First-principles data

r2SCAN+rVV10 predicts that trigonal Ti$_2$MnF$_9$ [P$\bar{3}$m1, #164] has a largest local magnetic moment (spin contribution) of 4.388 Bohr magnetons.

HSE06 gives neutral Fe$_{\mathrm{Ni}}$ in cubic Sr$_2$FeNiO$_6$ [Fm$\bar{3}$m, #225] (40 atoms/cell) a largest local magnetic moment (spin contribution) of 3.351 Bohr magnetons.

r2SCAN+D3(BJ) predicts that a sheet of ErSCl [Pmmn] (2 layers) has a largest local magnetic moment (spin contribution) of 2.898 Bohr magnetons.

HISS gives neutral V$_{\mathrm{Pd}}$ (site 3 of 5) in tetragonal WMnPd$_{14}$ [P4/mmm, #123] (32 atoms/cell) a largest local magnetic moment (spin contribution) of 4.549 Bohr magnetons.